Calculated properties

| Formula | Case | Method | Result |
|---|---|---|---|
| gaseous GeCl3Br | name: bromotrichlorogermane | ωB97X-D3(BJ) | net Hirshfeld charge on the Ge atom 0.40 e; Hirshfeld charge on each Cl atom -0.11 e; net Hirshfeld charge on the Br atom -0.07 e |
| gaseous GeH3(SMe)⁺ | doublet, cation of: (methanethiolato)germane | ωB97X-D3(BJ) | net Hirshfeld charge on the Ge atom 0.43 e; Hirshfeld net atomic charge of each hydrogen atom bonded only to the central germanium atom 0.01 e; Hirshfeld charge on the methanethiolato ligand 0.57 e; integrated spin density on the Ge atom (Hirshfeld partitioning) 0.03; spin population (Hirshfeld) of each terminal hydrogen attached to the central germanium 0; Hirshfeld spin population on the methanethiolato ligand 0.94 |
| gaseous GeF(NH2)2⁻ | singlet, anion of: diamidofluorogermanium | ωB97X-D3(BJ) | net Hirshfeld charge on the Ge atom -0.01 e; net Hirshfeld charge on the F atom -0.40 e; net Hirshfeld charge per NH₂ group -0.30 e |
| gaseous GeMe2F2 | name: difluorodimethylgermane | ωB97X-D3(BJ) | net Hirshfeld charge on the Ge atom 0.56 e; Hirshfeld charge on each CH3 ligand -0.03 e; Hirshfeld charge on each F atom -0.25 e |